Calculated properties

According to r2SCAN meta-GGA, the (11-20) face of Rb2PtC2 [P-3m1] (slab thickness = 5.5 Å) has an electron affinity of 0.34 eV.

At the revTPSS level, neutral antisite selenium on the bismuth sublattice (Se_Bi) (site 1 of 4) in Bi4Se3Te3 [Cm] (calculated in a cell of 30 atoms) (remark: doubtful) shows a net spin moment of the cell of 0.333 μB and a largest spin moment on one atom of 0.078 μB.

At the DFT (PBE) level, a neutral Ta vacancy (site 2 of 2) in LuScTa2O8 [C2] (24-atom cell) shows a mean outward shift of the defect site's first shell of neighbours of 0.243 Å and a largest shift of a host atom of 0.280 Å.

According to r2SCAN meta-GGA, Nb substituting for Hf in HfZr3N4 [Pm-3m] (1 in 4) has a density of states within about 0.4 eV of the Fermi level of 0.291 states/eV per atom.

At the rVV10 level, a neutral scandium vacancy (V_Sc) (next to 3 Se and 3 Te) in GeSc2Se2Te2 [R3m] (supercell size: 28 atoms, reference: pure elements) shows a formation energy of 3.15 eV.

At the r2SCAN meta-GGA level, a neutral lithium vacancy (V_Li) in Li2PbGeS4 [I-42m] (supercell size: 32 atoms, reference: pure elements) shows a formation energy of 3.65 eV.

At the DFT (PBEsol) level, a (101) film of BaZn2As2 (about 12 Å thick (on the ordered crystal's own axes)) shows a lattice constant a of 4.082 Å, a lattice constant b of 13.94 Å, a mean distance to the nearest neighbour of 2.661 Å and a height between the outermost atoms of 10.68 Å.

At the DFT (PBEsol) level, MgNiCr2O8 [C2/m] (remark: doubtful) shows a hole mass (harmonic mean over directions) of 1.803 m_e.

At the HSE06@PBE level, a (101) film of ZrO2 (about 15 Å thick, with S for the outermost O) shows a theoretical band gap of 3.54 eV.

According to SevenNet-l3i5 (machine-learned potential), the (11-20) face of HfMoN2 [P-6m2] (slab thickness = 7.4 Å) has a surface energy of 1.64 J/m2.

According to SevenNet-0 (machine-learned potential), SnSi3Ge4 [P-43m] has an energy of mixing from SiGe and SnGe in the F-43m structure of 13.93 meV/atom.

At the HSE06@PBE level, the (110) face of zinc-blende AlP [F-43m] (slab thickness = 13.6 Å) shows an ionization potential of 6.18 eV.